A neutral Bi-on-As antisite (5-fold site) in Ba2Ag4BiAs3 [No. 115] (relative to the pure elements, supercell of 30 atoms) was studied in PET-OMat-S (machine-learned potential), where its formation enthalpy equals 0.5 eV.